Computed values

[DFT (PBE)] PtNiSi2 in Pmc21, -1.2% uniaxial strain along [010]: average volume per atom = 13.8 Å³/atom
[DFT (PBEsol)] RuGa in #221, on the lattice of RuSi: ν_H = 0.317, longitudinal sound velocity v_l (polycrystalline) = 6.707 km/s, speed of sound (shear waves, polycrystal) = 3.475 km/s, elastic Debye temperature θ_D = 501.3 K